bare monoclinic HfO2(001), Cl atom (bonded to Si, and to Hf of the surface) of intact adsorbed SiMe3Cl, coverage 0.95 per nm² | PBEsol ΔSCF on r2SCAN+rVV10 geometries (remark: its lab check passed, but had no case like this; the surface is metastable, as it has a lower form; at best metastable, as a reacted form is lower; a bond of the surface opens) | Cl 2p3/2 binding energy (referenced to the vacuum level of the adsorbate-free surface, calibrated to one measured line) 206.24 eV
bare, unpassivated (1̄11) surface of the monoclinic polymorph of ZrO₂, Cl atom (bonded to Ta; Cl-Ta 2.32 Å) of intact adsorbed TaCl5, θ = 0.75 nm⁻² | r2SCAN ΔSCF on r2SCAN+rVV10 geometries (remark: its lab check passed, but had no case like this) | Cl 2p3/2 binding energy (referenced to the vacuum level of the adsorbate-free surface, calibrated to one measured line) 203.62 eV
clean Cu(100), Cl atom (bonded to 4 Cu of the surface) of reacted SiHCl3 (split into Cl2HSi (on Cu) and Cl (on Cu)), θ = 0.99 nm⁻² | RPBE ΔSCF on r2SCAN+rVV10 geometries (remark: its lab check passed, but had no case like this; other products may be lower) | Cl 2p3/2 core-level binding energy (CLBE, Fermi-level reference, aligned to one measured peak) 198.67 eV
clean TiN(100), Cl atom (bonded to Ti of the surface) of the adsorbed product of the step TaCl5 → TaCl4* + Cl*, θ = 0.86 nm⁻² | PBEsol ΔSCF on r2SCAN+rVV10 geometries (remark: its lab check passed, but had no case like this; the product may have lower forms) | Cl 2p3/2 core-level binding energy (CLBE, Fermi-level reference, aligned to one measured peak) 197.89 eV
fluorinated bixbyite Y₂O₃(111) surface (3.1 bridging F/nm²), Cl atom (bonded to 3 Y of the surface) of reacted MoO2Cl2 (split into ClMoO2 (on O and Y) and Cl (on Y)), θ = 0.52 nm⁻² | PBEsol ΔSCF on r2SCAN+rVV10 geometries (remark: its lab check passed, but had no case like this; other products may be lower) | Cl 2p3/2 binding energy (referenced to the vacuum level of the adsorbate-free surface, calibrated to one measured line) 203.12 eV
bare C54-TiSi2(001), Cl atom (in Cl3W; bonded to W) of reacted WCl6 (split into Cl3W (on Si and Ti) and 3 × Cl (on Ti)), coverage 0.64 per nm² | r2SCAN ΔSCF on r2SCAN+rVV10 geometries (remark: its lab check passed, but had no case like this; the thin slab distorts; the surface is metastable, as it has a lower form; other products may be lower; a charge-transfer final state, so the main line may lie higher) | Cl 2p3/2 core-level binding energy (CLBE, Fermi-level reference, aligned to one measured peak) 197.75 eV
bare W(110), Cl atom (in BCl2; bonded to B, and to W of the surface) of the adsorbed product of the step BCl3 → BCl2* + Cl*, coverage 0.88 per nm² | PBEsol ΔSCF on r2SCAN+rVV10 geometries (remark: its lab check passed, but had no case like this; the product may have lower forms) | Cl 2p3/2 core-level binding energy (CLBE, Fermi-level reference, aligned to one measured peak) 199.26 eV
GaN(10-10), with one F on each top Ga and one H on each top N, Cl atom (bonded to Ga of the surface; accepting an H bond from N) of reacted SiMe3Cl (split into C3H9FSi (with F from the slab, with no bond to the surface) and Cl (on Ga)), coverage 1.01 per nm² | HSE06 ΔSCF on r2SCAN+rVV10 geometries (remark: its lab check passed, but had no case like this; other products may be lower) | Cl 2p3/2 binding energy (referenced to the vacuum level of the adsorbate-free surface, calibrated to one measured line) 205.06 eV
bare Si0.5Ge0.5(100), with buckled dimers (p(2×2)), Cl atom (bonded to Ta; Cl-Ta 2.25 Å) of intact adsorbed TaCl5, coverage 0.82 per nm² | HSE06 ΔSCF on r2SCAN+rVV10 geometries (remark: its lab check passed, but had no case like this; one random arrangement of the alloy; partly dissociated, with a bond stretched by over 18%; less sure, as electrons probably drifted into a level that the hole pulls down) | Cl 2p3/2 binding energy (referenced to the vacuum level of the adsorbate-free surface, calibrated to one measured line) 204.76 eV
clean InAs(110), Cl atom (bonded to In of the surface) of the adsorbed product of the step TiCl4 → TiCl3* + Cl*, θ = 0.64 nm⁻² | HSE06 ΔSCF on r2SCAN+rVV10 geometries (remark: its lab check passed, but had no case like this; the product may have lower forms) | Cl 2p3/2 binding energy (referenced to the vacuum level of the adsorbate-free surface, calibrated to one measured line) 202.32 eV
hydroxyl-terminated alpha-Al₂O₃(11̄02) with 4.1 terminal and 4.1 bridging OH groups per square nanometer, Cl atom (bonded to Al of the surface; accepting an H bond from O) of reacted HCl (split into Cl (on Al) and H (on O)), θ = 0.82 nm⁻² | r2SCAN ΔSCF on r2SCAN+rVV10 geometries (remark: its lab check passed, but had no case like this; other products may be lower) | Cl 2p3/2 binding energy (referenced to the vacuum level of the adsorbate-free surface, calibrated to one measured line) 203.46 eV
bare (010) surface of NiSi (space group Pnma, b < a and b < c), Cl atom (in Cl4W; bonded to W, and to Ni of the surface; Cl-W 2.31 Å, Cl-surface Ni 2.29 Å) of reacted WCl5 (split into Cl4W (on Ni and Si) and Cl (on Si)), θ = 0.89 nm⁻² | RPBE ΔSCF on r2SCAN+rVV10 geometries (remark: its lab check passed, but had no case like this; the thin slab distorts; the surface is metastable, as it has a lower form; other products may be lower) | Cl 2p3/2 core-level binding energy (CLBE, Fermi-level reference, aligned to one measured peak) 199.13 eV
(0001)-oriented AlN with three-quarters of a monolayer of fluorine atoms, referenced to the topmost aluminum layer, Cl atom (bonded to Al) of intact adsorbed AlCl3, θ = 1.00 nm⁻² | HSE06 ΔSCF on r2SCAN+rVV10 geometries (remark: its lab check passed, but had no case like this; the slab has an unscreened polarization field; partly dissociated, with a bond stretched by over 18%; the slab's own field lowers the top's lines by roughly 0.55 eV against the substrate's; at best metastable, as a reacted form is lower; a bond of the surface opens) | Cl 2p3/2 binding energy (referenced to the vacuum level of the adsorbate-free surface, calibrated to one measured line) 205.25 eV
bare CoSi₂(111) slab whose topmost trilayer is Si–Co–Si, Cl atom (in Cl3Nb; bonded to Nb) of reacted NbCl5 (split into Cl3Nb (on Co and Si) and 2 × Cl (on Si)), θ = 0.91 nm⁻² | r2SCAN ΔSCF on r2SCAN+rVV10 geometries (remark: its lab check passed, but had no case like this; other products may be lower) | Cl 2p3/2 core-level binding energy (CLBE, Fermi-level reference, aligned to one measured peak) 197.63 eV
clean Ru(0001), Cl atom (bonded to Si, and to Ru of the surface; one of 2 alike) of intact adsorbed SiMeCl3, θ = 0.99 nm⁻² | PBEsol ΔSCF on r2SCAN+rVV10 geometries (remark: its lab check passed, but had no case like this; at best metastable, as a reacted form is lower) | Cl 2p3/2 core-level binding energy (CLBE, Fermi-level reference, aligned to one measured peak) 200.26 eV
hydroxylated (010) face of beta-Ga₂O₃ bearing 5.8 terminal and 5.8 bridging OH groups per square nanometer, Cl atom (bonded to Ga of the surface; accepting 3 H bonds from O) of reacted SiMe3Cl (split into C3H9Si (on O) and Cl (on Ga)), θ = 0.73 nm⁻² | PBEsol ΔSCF on r2SCAN+rVV10 geometries (remark: its lab check passed, but had no case like this; other products may be lower) | Cl 2p3/2 binding energy (referenced to the vacuum level of the adsorbate-free surface, calibrated to one measured line) 203.43 eV
bare cubic TaN(100), distorted, Cl atom (bonded to W, and to Ta of the surface; Cl-W 2.51 Å, Cl-surface Ta 2.46 Å; one of 2 alike) of intact adsorbed WCl5, coverage 0.65 per nm² | PBEsol ΔSCF on r2SCAN+rVV10 geometries (remark: its lab check passed, but had no case like this; the thin slab distorts; the surface is metastable, as it has a lower form; the slab is probably too thin, so it may be 0.4 eV off) | Cl 2p3/2 core-level binding energy (CLBE, Fermi-level reference, aligned to one measured peak) 199.27 eV
Si(111), with one H on each top Si atom, Cl atom (in ClOS; bonded to S) of reacted SOCl2 (split into ClOS (on Si) and Cl (on Si)), coverage 0.87 per nm² | PBEsol ΔSCF on r2SCAN+rVV10 geometries (remark: its lab check passed, but had no case like this; other products may be lower; less sure, as electrons probably drifted into a level that the hole pulls down) | Cl 2p3/2 binding energy (referenced to the vacuum level of the adsorbate-free surface, calibrated to one measured line) 204.58 eV
clean (101)-oriented anatase-type TiO₂ surface, Cl atom (bonded to Cl, and to Ti of the surface) of intact adsorbed Cl2, θ = 0.86 nm⁻² | HSE06 ΔSCF on r2SCAN+rVV10 geometries (remark: its lab check passed, but had no case like this; less sure, as electrons probably drifted into a level that the hole pulls down) | Cl 2p3/2 binding energy (referenced to the vacuum level of the adsorbate-free surface, calibrated to one measured line) 206.96 eV